Simulation summary

## Ga$_{2}$SiTe in P3m1, no. 156, (0001) biaxial strain, ε = +2%
DFT (LDA) results
volume: 26.0 Å³ per atom

## Y$_{2}$Sc$_{4}$InN$_{7}$ in I4mm, no. 107, sheared by +1.5% between the [100] and [001] axes
DFT-PBEsol results
mean distance to the nearest neighbour: 2.220 Å
shortest distance from Sc to its first shell of neighbours: 2.138 Å
longest distance from Sc to its first shell of neighbours: 2.447 Å

## Cs$_{6}$CoZnCl$_{10}$ in I$\bar{4}$2m, no. 121
DFT-PBEsol results
formation energy: -1.70 eV per atom

## InSbSeTe$_{2}$, nanosheet
DFT-PBEsol results
theoretical band gap: 0.49 eV